First-principles data

orthorhombic IrOTi3 [#63] | r2SCAN | mean Ti Bader volume 10.4 Å³ | mean Ir Bader volume 25.7 Å³ | mean O Bader volume 10.1 Å³
tetragonal AuLaN [#139] | HSE06 | calculated bandgap 0.41 eV
La5CuPb3 [P63/mcm] | r2SCAN | J_s 0.075 T | spin polarisation at the Fermi level 64 %
rhombohedral Br6CaMnNa2 [#146] | HSE06 | calculated direct gap E_g^dir 5.25 eV
orthorhombic Ba2Sn3Zn [#69] | r2SCAN | shortest Zn–Sn bond length 2.60 Å | shortest Ba–Sn bond length 3.72 Å
cubic MgNbNi4 [#216] | r2SCAN | zz component of the Mg electric-field-gradient tensor in its principal axis system 0.00 ×10²¹ V/m² | zz component of the Nb electric-field-gradient tensor in its principal axis system 0.00 ×10²¹ V/m² | zz component of the Ni electric-field-gradient tensor in its principal axis system -4.01 ×10²¹ V/m² | asymmetry parameter η of the Ni EFG tensor 0.00 | absolute value of eQV_zz/h at the nickel nucleus 15.7 MHz | highest zero-field quadrupole resonance frequency of the Ni nuclei 7.86 MHz
tetragonal ordered Pt3Sn0.5Ge0.5 [#123] | r2SCAN | DOS at E_F with SOC 0.40 per eV per atom
monoclinic K3LaTe6Y2 [#12] | HSE06 | calculated direct gap E_g^dir 2.61 eV | calculated band gap including spin-orbit coupling 1.75 eV | calculated smallest direct gap including spin–orbit coupling (SOC) 2.47 eV
monoclinic CaF8La2 [#12] | r2SCAN | elastic stiffness C11 121 GPa | elastic stiffness C12 67.9 GPa | elastic stiffness C13 43.9 GPa | elastic stiffness C22 200 GPa | elastic stiffness C23 94.9 GPa | elastic stiffness C33 126 GPa
trigonal AgAs2CdLa [#156] | r2SCAN | zz component of the La electric-field-gradient tensor in its principal axis system 2.83 ×10²¹ V/m² | asymmetry parameter η of the La EFG tensor 0.00 | absolute value of eQV_zz/h at the lanthanum nucleus 14.1 MHz | highest zero-field quadrupole resonance frequency of the La nuclei 3.03 MHz | zz component of the Ag electric-field-gradient tensor in its principal axis system 3.11 ×10²¹ V/m² | asymmetry parameter η of the Ag EFG tensor 0.00
hexagonal BaGa6Pt4 [#187] | r2SCAN | 5p-projected electron count per Ba site in the occupied bands 5.9 | centroid of the occupied Ba 5p PDOS (E_F = 0) -13.13 eV | 5d-projected electron count per Pt site in the occupied bands 9.0 | centroid of the occupied Pt 5d PDOS (E_F = 0) -3.70 eV | 4s-projected electron count per Ga site in the occupied bands 1.2 | centroid of the occupied Ga 4s PDOS (E_F = 0) -6.54 eV
tetragonal Au6SrZn [#123] | r2SCAN | reflectance (λ = 450 nm) 47 % | reflectance (λ = 550 nm) 66 % | reflectance (λ = 633 nm) 73 % | reflectance (λ = 650 nm) 74 %
VP4O12 [C2/c] | r2SCAN+U | zz component of the V electric-field-gradient tensor in its principal axis system -7.21 ×10²¹ V/m² | asymmetry parameter η of the V EFG tensor 0.08 | absolute value of eQV_zz/h at the vanadium nucleus 9.06 MHz | highest zero-field quadrupole resonance frequency of the V nuclei 1.94 MHz
monoclinic C7H7N3O2 [#7] | r2SCAN+rVV10 | 2p-projected electron count per N site in the occupied bands 3.0 | occupied N 2p band centre relative to the VBM -6.00 eV
triclinic AgMo3O16P3 [#2] | r2SCAN+U | elastic stiffness C24 19.9 GPa | elastic stiffness C25 -0.9 GPa | elastic stiffness C26 -9.6 GPa | elastic stiffness C34 2.9 GPa | elastic stiffness C35 5.4 GPa | elastic stiffness C36 -2.5 GPa
tetragonal BaIrZr [#129], 193Ir Mössbauer spectroscopy | r2SCAN | Ir isomer shift relative to Ir metal 2.58 mm/s